DFT results

zincblende aluminum antimonide, rhodium substituting for aluminum (Rh(Al)) / HSE06 / distance from the Rh atom to its nearest neighbour, Sb (charge 0): 2.55 Å / displacement of the Rh atom from the lattice site (charge 0): 0.28 Å / distance from the Rh atom to its nearest neighbour, Sb (charge -1): 2.56 Å / displacement of the Rh atom from the lattice site (charge -1): 0.19 Å / distance from the Rh atom to its nearest neighbour, Sb (charge -2): 2.56 Å / displacement of the Rh atom from the lattice site (charge -2): 0.22 Å